Computed values

* theta-aluminium oxide (space group C2/m), fluorine substituting for oxygen, 3-coordinate O site, mean O–Al bond length 1.79 Å, spin-only moments 0 μB (charge +1) and 1 μB (charge 0), charge +1 in a higher-lying local minimum: HISS (remark: one charge is never the lowest (negative U)) mass-weighted displacement ΔQ between the charge states (+1/0) 3.06 amu^½ Å, largest displacement of an atom between the charge states (+1/0) 0.46 Å
* beta-gallia, iron substituting for gallium, charge -1, spin 2, on the Ga site with 6 O at a mean 2.00 Å, about Cs symmetry, nucleus: Ga with 6 O at 1.89 to 2.11 Å, 3.04 Å from the atom with the most spin, mean of 2 alike: DFT-HSE06 (remark: rough, as it's sensitive to the k-mesh; the isotropic part lacks core polarization) isotropic ⁶⁹Ga hyperfine coupling a -7.86 MHz, axial ⁶⁹Ga hyperfine coupling b (A∥ = a + 2b) 0.58 MHz
* hydroxylated (1̄11) surface of monoclinic HfO₂, bearing 2.3 terminal and 2.3 bridging OH groups per square nanometre, reaction O-H* + InMe3 → O-InMe2* + CH4 (first ligand exchange), 1.31 nm² slab cell: transition-state theory on rev-vdW-DF2//r²SCAN+rVV10 (remark: r2SCAN+rVV10 missed its lab check on barriers) log10 of the rate constant of crossing the barrier in s⁻¹ (from the adsorbed state, 300 °C) 8.3, log10 of the rate constant of crossing the barrier in s⁻¹ (from the adsorbed state, 400 °C) 9.0
* bixbyite indium sesquioxide (space group Ia3̄), beryllium substituting for indium, In site symmetry C2, defect charge +3, Be off-site, excl. free-carrier scattering: PBEsol (partly with r²SCAN force constants) + T-matrix and Boltzmann transport (remark: the same calculation in r2SCAN missed its lab check on dopants that give free carriers; the defect's scattering is probably a little low) lattice thermal conductivity at 300 K (1e17 defects/cm³) 12.8 W/(m K), lattice thermal conductivity at 300 K (1e18 defects/cm³) 12.7 W/(m K), lattice thermal conductivity at 300 K (1e19 defects/cm³) 12.3 W/(m K), lattice thermal conductivity at 300 K (1e20 defects/cm³) 9.64 W/(m K), lattice thermal conductivity at 300 K (1e21 defects/cm³) 5.07 W/(m K)
* transition state for the gas-phase protolysis reaction Hf(CH₃O)₃(OH) + H₂O → Hf(CH₃O)₂(OH)₂ + CH₃OH, on the singlet surface: ωB97X-D3(BJ) H-O distance (forming bond) 1.18 Å, H-O Mayer bond order (forming bond) 0.50
* the gas-phase ligand exchange Sn(C2H5)Cl3 + Zn(C2H5)2 → Sn(C2H5)2Cl2 + Zn(C2H5)Cl: PW6B95-D3(BJ)//ωB97X-D3(BJ) (remark: not checked against measurements) activation enthalpy at 298 K (from separated reactants, singlet path) 11.5 kJ/mol
* titanium silicocarbide (space group P6₃/mmc), sodium diffusion via vacancies, substituting for Si, as a complex with a vacant Si site: optB86b-vdW on r²SCAN geometries (remark: not checked against measurements; activation energies built on it missed their lab check) migration barrier (within the (001) plane) 0.88 eV, top of the highest hop in which the guest moves (above the lowest guest-vacancy pair) 0.70 eV
* Si–H bond-breaking reaction of silicon with HF in aqueous media (cluster model: SiH(SiH₃)₂–H), 4 extra explicit H2O, [etchant] = 1 M, associative pathway: DLPNO-CCSD(T)/CBS//B3LYP-D4 plus ωB97M-V/SMD solvation (remark: this method missed its lab check; no saddle was found, so a constrained structure stands in for it) Gibbs energy of the first transition state relative to the separated reactants (Si-F forms, 25 °C) 92.6 kJ/mol